Calculated properties

At the r²SCAN level, CsCuHfTe3 (space group Cmcm) shows a density of 6.43 g/cm³, a formation energy ΔEcp relative to the most competing phases of -15 meV atom⁻¹ and a cohesive energy of 3.89 eV atom⁻¹.
At the r²SCAN level, Sr2Ga7Ge (space group P-4m2) shows a calculated band gap of 0.00 eV.
At the r2SCAN, from the optical spectrum level, Zr6P2N (space group C2/m) shows a free-carrier plasma energy of 2.92 eV.
According to r2SCAN+rVV10, YTaGe (space group P4/nmm) (wavelength: 800, thickness: 10) has a plasma energy (minimum over polarisation directions) of 1.98 eV, a ratio of the second-largest to the largest principal plasma energy of 1, a reflectivity at 800 nm of 46 %, a negative of the ratio of the real to the imaginary part of the permittivity at 800 nm of 0.00, a perceptual lightness L* of 74 and an a* (redness/greenness) of 2.
At the r²SCAN level, SrPd8Cu4 (space group I4/mmm) shows a formation energy of -0.23 eV atom⁻¹.
According to r²SCAN, Sr2ScO3 (space group Immm) has a G-modulus of 74 GPa and an elastic modulus of 182 GPa.
According to r2SCAN+rVV10, Ca7Bi3O2 (space group Cmmm) has a formation energy of -1.70 eV atom⁻¹.
At the r²SCAN level, Li5Ca3Zn2 (space group P4/mbm) shows a G-modulus of 8 GPa and an elastic modulus of 22 GPa.